Computed values

## HfZrO₄ (space group Pc, No. 7), La-for-Zr substitution next to a W-for-Hf substitution, polar orthorhombic phase, Hf and Zr in alternate (001) planes, charge -3, spin 1, about C1 symmetry, nucleus: W with 6 O at 2.07 to 2.29 Å and 1 Zr at 2.85 Å, part of the defect and with the most spin
PBEsol on HSE06 geometries results
remark: transition-metal guests' couplings missed their lab check; much of the isotropic part may be the PAW potential's error; the PAW potential made test molecules' isotropic parts too large; the orbital term is left out, and may be large; the isotropic part lacks core polarization
isotropic ¹⁸³W hyperfine coupling a: -82.6 MHz

## β-Ga₂O₃ (space group C2/m, No. 12), W-for-Ga substitution, charge 0, spin 3/2, on the Ga site with 6 O at a mean 2.00 Å, about Cs symmetry, nucleus: W with 6 O at 2.07 to 2.14 Å, part of the defect and with the most spin
PBEsol on HSE06 geometries results
remark: transition-metal guests' couplings missed their lab check; much of the isotropic part may be the PAW potential's error; the PAW potential made test molecules' isotropic parts too large; the orbital term is left out, and may be large; the isotropic part lacks core polarization
isotropic ¹⁸³W hyperfine coupling a: -67.4 MHz